{"formula": "monoclinic zirconia", "case": "W_Zr, charge 0, spin 1, about C1 symmetry, nucleus: Zr with 7 O at 2.06 to 2.26 Å, 3.45 Å from the atom with the most spin", "xc": "r²SCAN on HSE06 geometries", "remark": "hardly checked against measurements for such a metal; the isotropic part lacks core polarization; in a test radical the isotropic part was over 25% off the all-electron value", "axial ⁹¹Zr hyperfine coupling b (A∥ = a + 2b) [MHz]": -0.33}
{"formula": "HfZrO4 (HZO)", "sg": "Pc, no. 7", "case": "(V_O + Ga_Hf) complex, polar orthorhombic phase, Hf and Zr in alternate (001) planes, charge 0, spin 1/2, on the O site with 2 Hf and 1 Zr at a mean 2.11 Å, about C1 symmetry, nucleus: Zr with 6 O at 2.01 to 2.19 Å, 3.98 Å from the atom with the most spin", "xc": "r²SCAN on HSE06 geometries", "remark": "this charge is never the stable one; the isotropic part lacks core polarization; in a test radical the isotropic part was over 25% off the all-electron value", "axial ⁹¹Zr hyperfine coupling b (A∥ = a + 2b) [MHz]": -2.94}